DFT results

With r2SCAN+U, we obtain for orthorhombic LiCr2O4 (Pmn21) a net spin moment of 0.71 μB/atom.
Calculations on monoclinic LiBe2(BO3)F2 (P21) with DFT (r2SCAN) yield a cell volume per atom of 10.2 Å^3/atom.
Calculations on rhombohedral LiZrPS (R3m) with DFT (r2SCAN) yield a mass per unit volume of 3.57 g/cm^3 and an energy above the convex hull of competing phases of 105 meV atom⁻¹.
With DFT (r2SCAN), we obtain for CsRhBr3 (Pm-3m) a net spin moment of 0.20 μB/atom.
Calculations on orthorhombic Th3Co2Ge7 (Cmmm) with DFT (r2SCAN) yield a cell volume per atom of 19.3 Å^3/atom.
With PBEsol against the same structure, we obtain for rhombohedral zirconium oxide sulfide (ZrOS) (R-3m) (compare: structure) a PBEsol total energy minus that of the lower structure in the attempt's report of 74 meV atom⁻¹.
With DFT (r2SCAN), we obtain for monoclinic indium(III) tungstate (In2W3O12) (P2/c) a calculated band gap of 3.33 eV.
With DFT (r2SCAN), we obtain for orthorhombic Mn3Ni2PdAs3 (Imm2) a bulk modulus B of 119 GPa.